Calculated properties

Ag2Ta2O3F6 (P212121); r2SCAN; average Bader charge of Ag: 0.84 e; average Bader charge of Ta: 3.16 e; average Bader charge of O: -1.21 e; average Bader charge of F: -0.73 e
La7Ru2Sn2 (Imm2); r2SCAN; average Bader charge of La: 1.07 e; average Bader charge of Ru: -1.90 e; average Bader charge of Sn: -1.83 e